According to r2SCAN, NiSi (MnP-type), (101) twin boundary, Mo on Si site (site of lowest segregation energy, one solute atom per 1.01 nm²) has a nearest Ni neighbor distance of the Mo solute of 2.39 Å, a nearest Si neighbor distance of the Mo solute of 2.74 Å, a Bader charge of the Mo solute of 0.81 e, an atomic magnetic moment of the Mo solute, Hirshfeld partitioning of 0.00 μ_B and a Voronoi volume V_V of solute Mo of 14.7 Å3.